a-InGaZnO4 (low density, 4.75 g/cc), O atom (bonded to 1 Ga and 2 Zn; 2.99 Å from the defect) at interstitial H (charge -1; as H on metal; nearest metals Zn at 1.7 Å, In at 2.1 Å, Zn at 2.9 Å, In at 2.9 Å and Ga at 3.3 Å) by LAK on r²SCAN geometries (remark: such values missed their lab check; a learned potential made the glass; usually not the lowest form at this charge) -> ¹⁷O C_Q 4.68 MHz
monoclinic P21/c HfO2(-111), with water at a chemical potential of -1.0 eV from a free molecule's energy at 0 K, lowest termination found by r²SCAN+rVV10 (remark: this method missed its lab check) -> surface energy 1.03 J/m²
Ir(CH3C(O)CC(CH3)O)(CO)2 adsorbed on Ir(111) precovered with 5.6 CO per nm², A = 1.61 nm² by rev-vdW-DF2 -> Ir–C bond distance in the adsorbate 1.88 Å
gaseous ZnMeF, name: fluoro(methyl)zinc by B2GP-PLYP-D3(BJ)//ωB97X-D3(BJ) -> VIE 11.38 eV
GaN, titanium replacing gallium, ground-state structure at each charge state q by DD-r²SCAN (remark: not checked against measurements) -> P_min (q = +1, EF at VBM), lowest principal value of the elastic dipole tensor Pij (P > 0 for expansion) -0.7 eV, P2 (principal elastic dipole components ordered P1 ≤ P2 ≤ P3, positive = expansive), q = +1, EF = E_VBM 4.1 eV, highest principal component of the elastic dipole tensor, P_max (charge state +1, Fermi level at the valence band maximum, positive for expansion of the host) 4.1 eV
single Li atom on freestanding 1H-phase MoS2 monolayer with two S vacancies on opposite faces at nearest sites by RPBE on r²SCAN+rVV10 geometries (remark: the same calculation in r2SCAN+rVV10 missed its lab check) -> Eb at the lowest-energy site, relative to the free atom (positive = bound) 2.21 eV, energy at the most stable site relative to an adatom on the pristine sheet -0.80 eV
reaction 10/3 RuAl(s) + Ru(CO)5(g) → 5/3 Al2O3(s) + 13/3 Ru(s) + 5 C(s) by r²SCAN+rVV10//rev-vdW-DF2 (remark: this method missed its lab check, putting depositions too far uphill) -> electronic energy of reaction -16.92 eV, ΔG at 200 °C with each gas at 1 bar -14.76 eV, ΔG at 300 °C with each gas at 1 bar -14.33 eV, ΔG at 400 °C with each gas at 1 bar -13.89 eV
aqueous [Ti(C3H6NO2)(OH)3(H2O)] complex, distorted octahedral, singlet, ligand bound by 1 amine N and 1 carboxyl O; ligand, in any protonation state: β-alaninate by ωB97M-V/SMD//B3LYP-D4 with no outer waters -> Ti charge in Knizia's intrinsic atomic orbital scheme 1.46 e, intrinsic atomic orbital charge on the β-alaninate ligand -0.42 e, average intrinsic atomic orbital (IAO) charge per OH ligand -0.39 e, net charge on the water ligand from IAO population analysis 0.14 e, IAO charge on the most positive H 0.431 e
the gas-phase dissociation BMe2(CH2tBu) → BMe2 + CH2tBu by PBE0-D3(BJ)//ωB97X-D3(BJ) (remark: not checked against measurements) -> BDE at 0 K 4.08 eV
orthorhombic Si2N2O (Cmc2_1, orthorhombic), vacant oxygen site next to a vacant silicon site, charge 0, spin 1, about C1 symmetry, nucleus: N with 2 Si at 1.69 Å, with the most spin by DD-PBE0 on HSE06 geometries (remark: the ground state is unsure) -> a_iso(¹⁴N) 24.2 MHz, b(¹⁴N) in A∥ = a + 2b 18.7 MHz, ¹⁴N NQCC 5.40 MHz, Voronoi spin population of the atom 0.805 electrons
layered hexagonal AlN alloyed with Lu (16.7% of the cation sublattice), flat layers imposed, lattice-matched in plane to wurtzite (0001), biaxially strained by -1%, one SQS supercell (Al40Lu8N48) by r2SCAN (remark: not checked against measurements) -> unit-cell parameter a 3.179 Å, cell length c 4.657 Å
Ruddlesden–Popper (RP) compound Ca3Sn2O7, fully relaxed, space group Cmc2_1, axes of the ideal Ruddlesden-Popper cell with a ≤ b by PBEsol on r²SCAN+rVV10 geometries (remark: this method missed its lab check) -> ε∞ along a 4.13, ion-clamped dielectric constant along b 4.13, optical permittivity ε∞ along c 4.04
Si–Si bond rupture in aqueous medium with HF2⁻ as the etching species (silicon represented by the cluster Si(SiH3)2(OH)–SiH3), 4 additional explicit waters, etchant concentration 1 mol/L, associative mechanism, alternative to the lowest-energy path located by PBE0-D3(BJ)/SMD//B3LYP-D4 (remark: this method missed its lab check) -> largest free energy barrier at 25 °C measured from the reactants or any preceding minimum 78.3 kJ mol⁻¹
clean (111) surface of copper, reaction RuO4 → RuO3* + O* at a full inhibitor layer of aniline (bound by aniline → C6H6N* + ½ H2; 5.4 per nm²), less one molecule per cell,, 1.48 nm² supercell, gas pressure 10 Pa by transition-state theory on rev-vdW-DF2//r²SCAN+rVV10 (remark: not checked against measurements; from a constrained structure, not a true saddle; the adsorbed precursor is ionized, so this holds only at about one per cell; the rate leaves out the wait in a deeper state, so may be far too fast; the top may be a constrained point on the way into the layer; with estimated vibrations) -> log10 of the net rate per site in s⁻¹ at 150 °C, ignoring competing reactions -7.5, log10 of the net rate per site in s⁻¹ at 250 °C, ignoring competing reactions -6.0, log10 of the net rate per site in s⁻¹ at 350 °C, ignoring competing reactions -4.9
reaction RuH4(g) → RuH3(g) + H(g) by CCSD(T)//ωB97X-D3(BJ) (remark: not checked against measurements) -> BDE at 0 K 2.99 eV
skutterudite Ru4SrSb12, r2SCAN-optimized geometry by r²SCAN + Boltzmann transport with a constant mean free path (remark: this method missed its lab check; may not be converged; the bands' parts of the mean Hall coefficient nearly cancel, so unequal scattering could change even its sign) -> apparent charge-carrier density from the modulus of the mean Hall constant at 295 K 0.653 ×10²² cm⁻³, Hall-effect mobility at 295 K per nm of carrier mean free path 1.79 cm2/V·s